Computed values

| Formula | Space group | System | Theory | Remark | Result |
|---|---|---|---|---|---|
| VW2Si6 | C222, #21 | - | OFR2 | - | density of states within about 0.2 eV of the Fermi level 0.280 states/eV per atom |
| CuInLa2Si2 | P-6m2, #187 | on the lattice of La2AgCuSi2 | SCAN | - | density of states within about 0.2 eV of the Fermi level 0.659 states/eV per atom |
| CuPdScGe2 | I-4m2, #119 | -3.6% biaxial strain in the (001) plane | PBEsol | - | density of states within about 0.2 eV of the Fermi level 0.393 states/eV per atom; energy relative to the unstrained cell 21.44 meV/atom; mean in-plane stress, positive in tension -6.097 GPa |
| Pt2SrBaGe6 | Amm2, #38 | - | PBEsol+U | - | density of states within about 0.2 eV of the Fermi level 0.320 states/eV per atom |
| MoWGe4 | Cmmm, #65 | - | HSE06 | - | density of states within about 0.2 eV of the Fermi level 0.083 states/eV per atom |
| AlGaCu4TiSc | P4/mmm, #123 | - | r²SCAN | - | density of states within about 0.2 eV of the Fermi level 0.269 states/eV per atom |
| PtRh2V3 | P4/mmm, #123 | - | LDA | - | density of states within about 0.2 eV of the Fermi level 1.078 states/eV per atom |
| InAu2Pd | P4/mmm, #123 | - | PBEsol | - | density of states within about 0.2 eV of the Fermi level 0.423 states/eV per atom; mean Fermi velocity 7.026 10⁵ m/s; shear modulus (Hill average) 30.87 GPa; Young's modulus (Hill average) 86.87 GPa; elastic constant C11 182.9 GPa; elastic constant C12 138.3 GPa |
| RuCoPbO6 | P312 | at 2 GPa | v2-sregTM | - | density of states within about 0.2 eV of the Fermi level 0.326 states/eV per atom; spin polarisation near the Fermi level 55.37 %; largest spin moment on one atom 0.923 μB |
| NbCu2 | I4/mmm | - | LDA+SOC | - | density of states within about 0.2 eV of the Fermi level 0.712 states/eV per atom; mean Fermi velocity 5.720 10⁵ m/s |
| Sn3TeS2Se3 | P3m1 | on the lattice of Pt3TeS2Se3 | r2SCAN+D3(BJ) | - | density of states within about 0.2 eV of the Fermi level 0.137 states/eV per atom |
| In2CuCa | Cmcm, #63 | at 2 GPa | TM | - | density of states within about 0.2 eV of the Fermi level 0.295 states/eV per atom |
| GaTaHf | P4/nmm, #129 | - | WC | - | density of states within about 0.2 eV of the Fermi level 0.753 states/eV per atom |
| La3AuAl3Si2 | P-62m | - | MS1 | - | density of states within about 0.2 eV of the Fermi level 0.438 states/eV per atom |
| CuCrNb2 | Fm-3m, #225 | - | r2SCAN+rVV10 | - | density of states within about 0.2 eV of the Fermi level 0.794 states/eV per atom |
| PdRuHf2 | Fm-3m, #225 | - | PBEsol | - | density of states within about 0.2 eV of the Fermi level 0.746 states/eV per atom; mean Fermi velocity 4.572 10⁵ m/s; shear modulus (Hill average) 39.34 GPa; Young's modulus (Hill average) 110.4 GPa; elastic constant C11 212.4 GPa; elastic constant C12 177.9 GPa |
| WP4 | C2/c, #15 | - | WC | - | density of states within about 0.2 eV of the Fermi level 0.110 states/eV per atom |
| WTiC2 | R3m, #160 | - | LDA | - | density of states within about 0.2 eV of the Fermi level 0.068 states/eV per atom |
| TiLuGe4 | Amm2, #38 | - | PBEsol | doubtful: it relaxed to a cell whose proportions differ from the given one's by over 8% | density of states within about 0.2 eV of the Fermi level 0.335 states/eV per atom; shear modulus (Hill average) 68.81 GPa; Young's modulus (Hill average) 167.5 GPa; Poisson's ratio (Hill average) 0.217; longitudinal speed of sound in a polycrystal 4.832 km/s; transverse speed of sound in a polycrystal 2.905 km/s |
| orthorhombic CuSrO2 | - | at 7.5 GPa | HSE06 | - | density of states within about 0.2 eV of the Fermi level 0.126 states/eV per atom |
| HfZrO | P3m1 | +1.2% shear strain between [0001] and [1-100] | PBEsol | - | density of states within about 0.2 eV of the Fermi level 0.294 states/eV per atom; mean Fermi velocity 5.164 10⁵ m/s; Drude plasma energy (mean over directions) 4.048 eV; resistivity times mean free path, ρλ (mean over directions) 18.04 10⁻¹⁶ Ω m²; energy relative to the unstrained cell 0.703 meV/atom; shear stress 1.214 GPa |
| NbTi2CN2 | Imm2, #44 | - | PBEsol | - | density of states within about 0.2 eV of the Fermi level 0.365 states/eV per atom; shear modulus (Hill average) 199.1 GPa; Young's modulus (Hill average) 488.9 GPa; Drude plasma energy (mean over directions) 6.664 eV; resistivity times mean free path, ρλ (mean over directions) 7.952 10⁻¹⁶ Ω m²; Poisson's ratio (Hill average) 0.228 |
| WTi5C3 | P3m1, #156 | - | PBEsol | doubtful | density of states within about 0.2 eV of the Fermi level 0.797 states/eV per atom |
| Au3Ni | I4/mmm, #139 | - | HSE06 | - | density of states within about 0.2 eV of the Fermi level 0.341 states/eV per atom; mean Fermi velocity 9.137 10⁵ m/s |